[PET-OMat-S (machine-learned potential)] ScMn2Al5 in I4/mmm: formation energy = -0.36 eV per atom
[PBEsol] La2AgPb in Fm-3m: formation energy = -0.44 eV per atom
[HSE06] MoP2 in Cmc2_1 (remark: doubtful: it includes the strain energy of another functional's geometry): formation energy = -0.61 eV per atom
[PBEsol] BeCd3Zn6S10 in Pm: formation energy = -0.75 eV per atom
[PET-MAD-S 1.6 (machine-learned potential)] LaRuIrAsP in C222_1: formation energy = -1.00 eV per atom
[r2SCAN] Bi2SbAsS6Se2 in P1: formation energy = -0.15 eV per atom
[SevenNet-0 (machine-learned potential)] TaMoRuCo5 in Pmm2: formation energy = -0.11 eV per atom
[PBEsol] SrRh2O6 in P-31m: formation energy = -1.25 eV per atom
[rSCAN] ZnNbF6 in Fm-3m (remark: doubtful: it includes the strain energy of another functional's geometry): formation energy = -2.88 eV per atom
[LDA] ordered Sn0.4Ge0.6S in Immm (remark: doubtful: it includes the strain energy of another functional's geometry): formation energy = -0.40 eV per atom
[PBEsol] SrCaNI in P6_3mc: formation energy = -1.30 eV per atom
[PBEsol] Lu4PAsSb2 in P2/m: formation energy = -1.25 eV per atom
[MS2] Ba2HFBr2 in P-4m2: formation energy = -2.45 eV per atom
[PBEsol] VRh2Ga in I4/mmm: formation energy = -0.57 eV per atom
[LAK] Hf4CN3 in C2/c (remark: doubtful: it includes the strain energy of another functional's geometry): formation energy = -1.68 eV per atom
[revTPSS] Pd3Ag2Sb in Cmmm (remark: doubtful: it includes the strain energy of another functional's geometry): formation energy = -0.25 eV per atom
[PBEsol] NiPdTi2 in Pm: formation energy = -0.44 eV per atom
[r2SCAN] Fe3Al3Si in R-3m: formation energy = -0.10 eV per atom
[r2SCAN+D3(BJ)] C10H6Cl2AuI4N2 in P-1: formation energy = -0.02 eV per atom
[PET-OMat-S (machine-learned potential)] In2ScB2N5 in R3m: formation energy = -0.17 eV per atom
[PBEsol] CoPd2IrGe8 in C2: formation energy = -0.28 eV per atom
[MS-PBEl] LaCuAl in P-6m2: formation energy = -0.30 eV per atom
[r2SCAN] Sc4CSeS2 in Cmme: formation energy = -1.73 eV per atom
[r2SCAN] HfIrSi in P-62m: formation energy = -1.15 eV per atom